DFT results

Task: estimate the DFT (r2SCAN) result for interstitial Al at the perfect 60° dislocation in Si (Fd-3m) (Burgers vector 1/2⟨110⟩, line along ⟨110⟩, glide plane (111), core structure: glide set, with a 5/7 ring and its core atoms paired along the line, one defect per 15.4 Å of line) (remark: this method missed its lab check; the clean dislocation would itself be charged).
Answer: dislocation binding energy of the defect with charge +1, positive if attractive 1.38 eV